trigonal Zr3Ta3Al2C4 (space group #156) by HISS -> average DOS within approximately ±0.4 eV of the Fermi level 0.264 states/eV per atom
cubic RbK2P (space group #225), S_P, 1 in 8 by r²SCAN+D3(BJ) (remark: doubtful) -> ΔE_sub -0.54 eV
rhombohedral Sr2FeAuO6 (space group #148), Ca_Sr, 1 in 6 by r²SCAN+rVV10 (remark: not the ground state) -> ΔE_sub 0.16 eV
monoclinic C3Se2Cl4 (space group #11), neutral v_C (next to 2 C), 36-atom cell, from the pure elements by LDA (remark: doubtful: it includes the strain energy of another functional's geometry) -> E_form 1.88 eV
(010) orthorhombic CdZn4S3Te2 surface (space group #44), 4.1 Å film by HISS+SOC -> theoretical band gap E_g 2.57 eV
monoclinic HfZrSi4C6 (space group #8) by HSEsol (remark: doubtful: it includes the strain energy of another functional's geometry) -> alloy formation enthalpy from the Imm2 parent compounds ZrSi2C3 and HfSi2C3 0.474 meV/atom
(111) cubic Ni6BSn2 surface (space group #225), 17.4 Å film by HSE06 -> average DOS within approximately ±0.2 eV of the Fermi level 0.444 states/eV per atom
Ta5W4Pt (space group P4/mmm), (110) surface, 9.1 Å film by r²SCAN -> surface energy γ 2.83 J/m2